Simulation summary

An inhibitor layer of 2,2,6,6-tetramethyl-3,5-heptanedione (enol) (bound by Hthd → C11H19O2* + ½ H2) on pristine TiN(100) (1.78 nm² periodic slab, molecular surface concentration 0.6 nm⁻²) was studied in r2SCAN+rVV10, where its mean oxygen-titanium bond length to the surface equals 1.96 angstrom, its mean qB of the largest adsorbed fragment of each molecule equals -0.89 e and its change in the surface-normal dipole moment per cell compared with the uninhibited surface, positive if its positive end is on the vacuum side equals 0.06 e Å.